First-principles data

Ta3Nb13 (Amm2) by r2SCAN => mean imaginary part of the interband dielectric function from 800 to 2500 nm 10
monoclinic C₁₃H₉BrN₂O₂ (P2₁) by r2SCAN+rVV10 => electron occupation of the 2p subshell per nitrogen atom 3.2, DOS-weighted average of E − E_VBM over occupied N 2p states -4.09 eV, electron occupation of the 4p subshell per bromine atom 5.0, DOS-weighted average of E − E_VBM over occupied Br 4p states -2.59 eV
tetragonal V₂Rh₉Cu (P4/mmm) by r2SCAN => Im ε_inter at ħω = 0.5 eV 110, Im ε_inter at ħω = 0.75 eV 92, Im ε_inter at ħω = 1 eV 91, Im ε_inter at ħω = 1.25 eV 82, Im ε_inter at ħω = 1.5 eV 72, Im ε_inter at ħω = 2 eV 48
cubic CaYPtCu (F4̄3m) by r2SCAN => DOS(EF) (with SOC) 0.53 per eV per atom, cohesive energy including spin-orbit coupling 4.43 eV per atom
hexagonal K₆ReP₄ (P6₃mc) by r2SCAN+rVV10 => saturation magnetization 0.031 T, spin polarization of the density of states at the Fermi level 59 %
monoclinic Sr₃Au₂In₄ (C2/m) by r2SCAN => N_4d(EF) of Sr in states/(eV·Sr atom) 0.42, N_5d(EF) of Au in states/(eV·Au atom) 0.073, N_5s(EF) of In in states/(eV·In atom) 0.028, N_5p(EF) of In in states/(eV·In atom) 0.59
Cr4Rh5Ir4 (I4/m) by r2SCAN => average net Bader charge per Cr atom 0.98 e, average net Bader charge per Rh atom -0.35 e, average net Bader charge per Ir atom -0.53 e
monoclinic Ca₄NiAu (C2/c) by r2SCAN => avg. Bader vol. (Ca) 18.9 Å3, avg. Bader vol. (Ni) 40.1 Å3, avg. Bader vol. (Au) 55.1 Å3
trigonal Cs₂AgCrCl₆ (P3̄m1) by r2SCAN+U+rVV10 => net spin moment 0.00 μB/atom
orthorhombic LaInSnGe (Pmmm) by r2SCAN => avg. Bader vol. (La) 22.4 Å3, avg. Bader vol. (In) 25.1 Å3, avg. Bader vol. (Sn) 28.3 Å3, avg. Bader vol. (Ge) 26.1 Å3
tetragonal SrMg₂RuGa (P4/mmm) by r2SCAN => Mg quadrupolar coupling magnitude 16.3 MHz, highest nuclear quadrupole resonance frequency of magnesium 4.84 MHz, EFG Vzz (Ru) -5.83 ×10²¹ V/m², asymmetry parameter η of the Ru EFG tensor 0.00, Ru quadrupolar coupling magnitude 64.8 MHz, highest nuclear quadrupole resonance frequency of ruthenium 19.4 MHz
CaSnB2S6 (R-3) by r2SCAN => 11 component of the elastic stiffness tensor in Voigt notation 116 GPa, 12 component of the elastic stiffness tensor in Voigt notation 42.5 GPa, 13 component of the elastic stiffness tensor in Voigt notation 36.5 GPa, 33 component of the elastic stiffness tensor in Voigt notation 63.2 GPa, 44 component of the elastic stiffness tensor in Voigt notation 22.6 GPa, 14 component of the elastic stiffness tensor in Voigt notation 5.0 GPa
monoclinic CsLiHgF₄ (P2₁/m) by r2SCAN => mean atomic volume 16.9 Å^3/atom
Nb4NiInC2 (P-6m2) by r2SCAN => unscreened Drude ħω_p 3.25 eV, unscreened plasma energy (minimum over polarisation directions) 2.34 eV, lowest plasmon frequency 17.69 eV, percentage of solar radiation absorbed by an opaque slab 44 %, daylight transmittance of a 10 nm film 21 %, spectral width of the hyperbolic regime 0.00 eV
monoclinic FrCrP₂S₇ (C2) by r2SCAN+rVV10 => average net Bader charge per Fr atom 0.86 e, average net Bader charge per Cr atom 1.42 e, average net Bader charge per P atom 1.60 e, average net Bader charge per S atom -0.78 e
monoclinic CaSn(PO₄)₂ (C2/c) by r2SCAN => electron occupation of the 2p subshell per oxygen atom 5.1, DOS-weighted average of E − E_VBM over occupied O 2p states -2.82 eV
triclinic RhGe₄P₄ (P1) by r2SCAN => intraband plasma frequency 3.10 eV, root-mean-square Fermi velocity 4.41 ×10⁵ m/s, bulk resistivity × electron mean free path 25.1 ×10⁻¹⁶ Ω m², ωp,min 2.61 eV, ħω_p (max) 3.57 eV, best-axis ρλ 20.8 ×10⁻¹⁶ Ω m²
cubic InIr₄Te₈ (F4̄3m) by r2SCAN+rVV10 => distance between the nearest iridium and tellurium atoms 2.65 Å, distance between the nearest indium and tellurium atoms 2.80 Å
tetragonal Y₂Rh₅SnSi₂ (P4/mbm) by r2SCAN => wavelength of the reflectance dip 390 nm, R at the reflectance dip 37 %
rhombohedral K₃Y₃PaS₈ (R3̄m) by r2SCAN+rVV10 => net spin moment 0.07 μB/atom
Ti2Ir9Zn (P4/mmm) by r2SCAN => Zn quadrupolar coupling magnitude 4.56 MHz, highest nuclear quadrupole resonance frequency of zinc 1.37 MHz
orthorhombic MgCuZn₄ (Pmma) by r2SCAN => Im ε_inter at ħω = 0.5 eV 135, Im ε_inter at ħω = 0.75 eV 61, Im ε_inter at ħω = 1 eV 36, Im ε_inter at ħω = 1.25 eV 23, Im ε_inter at ħω = 1.5 eV 20, Im ε_inter at ħω = 2 eV 29
orthorhombic SrYCuTeS₂ (Cmcm) by r2SCAN => r2SCAN-calculated gap in the absence of spin-orbit effects 1.01 eV
monoclinic KCaBO₃ (C2/m) by r2SCAN shifted to the HSE06 gap => direct absorption onset at α = 1 μm⁻¹ 5.38 eV, calculated absorption onset energy minus bandgap 0.63 eV, direct absorption onset at α = 10 μm⁻¹ 6.68 eV, α_direct at λ = 589 nm 0.00 per μm, ideal solar conversion efficiency of a 0.5 micron thick PV cell without phonon-assisted absorption 0.0 %